DFT results

| compound | case | method | remark | principal ²⁹Si hyperfine value (smallest in size) [MHz] | principal ²⁹Si hyperfine value (middle in size) [MHz] | principal ²⁹Si hyperfine value (largest in size) [MHz] |
|---|---|---|---|---|---|---|
| Si | C–vacancy pair (C<sub>Si</sub>–V<sub>Si</sub>), charge -1, spin 1/2, about Cs symmetry, nucleus: Si with 4 Si at 2.34 to 2.38 Å, 5.91 Å from the atom with the most spin, mean of 2 alike | HSE06 | the isotropic part lacks core polarization | -14.3 | -14.5 | -24.6 |